Computed values

Ti2V2N3 (C2/m, No. 12); r²SCAN; magnetisation: 0.10 T; spin polarisation at Fermi level: -21 %
KHfS3 (C2/c, No. 15); r2SCAN+rVV10 shifted to the HSE06 gap; refractive index at 589 nm (at 6° from a): 2.31; refractive index at 589 nm (along b): 2.41; refractive index at 589 nm (nearly perpendicular to the ab plane): 2.56